Calculated properties

reaction Rh(CH2CHCH2)(CO)2* → Rh(CH2CCH2)(CO)2* + H* on Si-terminated MnP-type RhSi(011) (axes b < a < c) precovered with 7.6 CH3 per nm², A = 1.58 nm²; r2SCAN+rVV10//rev-vdW-DF2 (remark: the same calculation in rev-vdW-DF2 missed its lab check on clean surfaces' barriers; the barrier may be far too high, as the path may not begin at the reactant's lowest pose; the layer rearranges into a higher form than its reference, and a lower one may exist; the search may have missed a lower arrangement of the layer; the barrier may be too low, as DFT didn't follow the whole path); transition-state energy relative to the gas-phase reactant: 1.12 eV; transition-state energy relative to that on the clean surface, both referenced to the gas phase: 2.31 eV
hydroxylated (-111)-oriented monoclinic HfO2 surface with 2.3 × 10¹⁴ terminal and 2.3 × 10¹⁴ bridging OH per cm², band of the bend of OH bonded to two Hf (the 2nd highest in wavenumber of 3 such; one mode per cell) at the reacting site before the step O-H* + O-HfCl3* → (O)2HfCl2* + HCl (earlier: HfCl4 binds at O-H and loses Cl as HCl), simulation cell of 1.3 nm²; rev-vdW-DF2 (remark: not checked against measurements); surface-normal component of the infrared intensity per cell: 14 km/mol
wurtzite-type Al0.75Sc0.25N containing O at 6.25% of anion sites and charge-balancing cation vacancies at 2.08% of cation sites, (0001) film biaxially strained by 0%, one Al35Sc12N45O3 SQS, P reversal in 48 f.u., lowest path found, path unconstrained; GGA-PBEsol (remark: not checked against measurements); ΔE_sw (switching barrier): 69.0 meV per formula unit
a-InGaZnO (In:Ga:Zn = 1:3:2), O atom (bonded to 1 Ga and 3 Zn; 3.02 Å from the defect) at an O vacancy holding one H (charge -1; as H on metal; the missing O was bonded to 2 Ga and 2 Zn; nearest metals Ga at 1.8 Å, Zn at 2.2 Å, Ga at 2.4 Å, Zn at 3.3 Å and Ga at 3.6 Å); HSE06 on r2SCAN geometries (remark: such values missed their lab check; a learned potential made the glass; metals trap two of the electrons, and in HSE06 such forms are almost never as stable as charge +1); ¹⁷O quadrupolar coupling constant C_Q: 2.54 MHz
β-gallium sesquioxide, nearest-neighbor C_{O}–Ca_{Ga} pair, charge 0, spin 1/2, on the O site with 3 Ga at a mean 1.91 Å and the Ga site with 6 O at a mean 2.00 Å, about C1 symmetry, nucleus: O with 1 C at 1.42 Å and 2 Ga at 1.91 to 2.18 Å, 1.42 Å from the atom with the most spin; DD-PBE0 on HSE06 geometries; a_iso(¹⁷O): -17.7 MHz; axial component of the ¹⁷O hyperfine tensor, (A∥ − A_iso)/2: -23.5 MHz; ¹⁷O C_Q: -7.49 MHz; ∫(ρ↑ − ρ↓) dV over the atom's Voronoi cell: 0.129 electrons
amorphous In-Ga-Zn oxide (In:Ga:Zn = 5:1:6), Zn atom (bonded to 4 O; 3.20 Å from the defect) at an O vacancy holding two H (charge +2; as one H on metal and a hydroxyl; the missing O was bonded to 4 Zn; nearest metals Zn at 1.9 Å, Zn at 1.9 Å, Zn at 2.0 Å, Zn at 2.0 Å and Ga at 3.6 Å); r²SCAN (remark: not checked against measurements; a learned potential made the glass; without the cell's charged background, about 0.2 eV higher per unit of positive charge; with the core hole its sign may differ); initial-state zinc 1s core-electron binding energy minus its mean value in the film without defects: -0.26 eV; initial-state zinc 1s core-electron binding energy minus that of the same atom without the defect: 0.02 eV
ruthenium monosilicide (#221), vacancy-mediated Ge diffusion, replacing ruthenium, with a ruthenium-site vacancy as its partner; RPBE on r2SCAN geometries (remark: not checked against measurements; an upper bound; activation energies built on it missed their lab check); barrier to long-range 3D migration: 2.79 eV; maximum saddle-point energy of the dopant-moving jumps, with the lowest dopant–vacancy pair as zero: 0.66 eV
bare (110) surface of RuAl, ordered monolayer of the sulfonic acid C18H38O3S (R-SO3H → RSO3* + ½ H2, R = octadecyl), 3.99 molecules per square nanometre, with 1 in the computational cell; BEEF-vdW on rev-vdW-DF2 geometries (remark: not checked against measurements; r2SCAN+rVV10's magnetism here may be an artefact); SAM formation energy per molecule vs the unfunctionalized surface and gas-phase precursor (negative if exothermic): -2.30 eV; φ (uncoated substrate): 4.91 eV
a-InGaZnO (In:Ga:Zn = 2:1:2), O atom (bonded to 2 In and 1 Ga; to 2 In, 1 Ga and 1 Zn without the defect; 2.80 Å from the defect) at an O vacancy holding one H (charge +1; as H on metal; the missing O was bonded to 1 Ga and 3 Zn; nearest metals Zn at 2.0 Å, Zn at 2.2 Å, Ga at 2.3 Å, Zn at 2.7 Å and Zn at 3.3 Å); HSE06 on r2SCAN geometries (remark: such values missed their lab check; a learned potential made the glass); ¹⁷O quadrupolar coupling constant C_Q: 2.49 MHz
rutile (titanium(IV) oxide), point defect Pd_{Ti}, charge +2, spin 1, about Cs symmetry, nucleus: O with 3 Ti at 1.93 to 2.10 Å, 2.69 Å from the atom with the most spin; HSE (remark: a lower, rearranged state exists); principal component of A(¹⁷O) with the smallest absolute value: -0.15 MHz; oxygen-17 hyperfine interaction tensor eigenvalue with the middle absolute value: -9.54 MHz; largest-magnitude principal value of the ¹⁷O hyperfine tensor: -10.4 MHz; core-polarisation term of the isotropic ¹⁷O HFCC: 5.29 MHz
4H-carborundum, nearest-neighbor Ga_{Si}–Sc_{Si} pair, 4H polytype, charge -1, spin 1/2, on the hexagonal site of Si and the quasi-cubic site of Si, about Cs symmetry, nucleus: Ga with 4 C at 1.98 to 2.00 Å, part of the defect, 2.0 Å from the atom with the most spin; DD-PBE0 on HSE06 geometries (remark: the isotropic part lacks core polarization); A_iso(⁶⁹Ga): -80.9 MHz; Ga-69 dipolar hyperfine constant A_dip (A∥ = A_iso + 2A_dip): 4.27 MHz
β-Si3N4(0001) with 6.0 NH2 and 6.0 NH per nm², etch step (*N)2(*NH)Si(OH) + H2O(g) + NH3(g) → (*N)2Si(OH)2···*NH2 + NH3(g) (H2O adding across the Si-N back bond (to *NH), with NH3 as the proton's relay), 1.50 nm² cell; rev-vdW-DF2//r2SCAN+rVV10 (remark: not checked against measurements); co-adsorption energy of the two reactant molecules (negative if bound): -0.91 eV; reaction energy ΔE_r (free reactants → free products): 1.17 eV; net energy change from separated reactants to separated products at the best site located: 0.98 eV; energy of the adsorbed products relative to the separated reactants: 0.75 eV
gas-phase dissociation CrO2(NMe2)2 → CrO2(NMe2) + NMe2; B2GP-PLYP-D3(BJ)//ωB97X-D3(BJ) (remark: not checked against measurements; the double hybrid and the other functionals disagree; spin-contaminated); 0 K bond dissociation energy: 4.42 eV
Mn substituting for Si at the Σ9 (221)[1-10] symmetric tilt grain boundary in fluorite CoSi2, one impurity atom per 1.27 nm²; r²SCAN (remark: not checked against measurements); free-surface minus interface segregation energy per solute atom (Rice-Wang, negative = embrittling), with the most stable site on either fracture surface: -0.04 eV; W_sep(segregated) − W_sep(clean), solute at the lowest-energy site on either fracture surface: -0.01 J/m²; E_seg^FS (substitutional in bulk CoSi2 → lowest-energy site on either fracture surface, negative = bound): -0.81 eV
amorphous In-Ga oxide (In:Ga = 1:2), O atom (bonded to 1 In and 2 Ga at 1.82 to 2.14 Å), defect-free, quenched sample 7; HSE06 on r2SCAN geometries (remark: such values missed their lab check; a learned potential made the glass); ¹⁷O quadrupolar coupling constant C_Q: 4.45 MHz
the reaction Rh(C2H4)2(acac)* + O* → Rh(CH3C(O)CHC(CH2)O)(C2H4)2* + OH* on Rh(211) precovered with 7.9 O per nm², 1.78 nm² cell, acac: acetylacetonate; RPBE//rev-vdW-DF2 (remark: the surface itself rearranges; the layer rearranges into a higher form than its reference, and a lower one may exist; the barrier may be too high, as the path starts above the reactants' lowest state); reaction barrier referenced to the separately adsorbed reactants: 2.91 eV